Calculated properties

delta-TaN (space group Fm-3m) by MS2 -> νH 0.354, longitudinal sound speed in the polycrystalline material 5.792 km s⁻¹, transverse elastic wave velocity in the polycrystal 2.753 km s⁻¹, ΘD (elastic) 420.6 K
Hf2N2O (space group C2/c), -3% biaxial strain in the (001) plane by DFT-PBEsol -> electron effective mass 0.66 m0